DFT results

At the LDA level, AlGe2TaO6 (Fm-3m) shows a unit cell dimension a of 7.601 Å, a mass per unit volume of 6.794 g/cm^3 and an average nearest-neighbor distance of 2.027 Å.
At the rVV10 level, WReTe<sub>4</sub> (tungsten rhenium telluride) (P-6m2) (at 1 GPa) shows a near-E<sub>F</sub> spin polarization of 33.94 % and a maximum local spin moment of 0.550 Bohr magnetons.
At the PBEsol level, a sheet of WSeTe (+2.4% biaxial strain in its plane) (remark: doubtful) shows a CBM depth below vacuum of 4.19 eV.
According to revPBE, the Pd-Pt-Sn compound PdPtSn<sub>2</sub> (Pmn2<sub>1</sub>) has a density of states within about 0.2 eV of the Fermi energy of 0.280 states/eV per atom.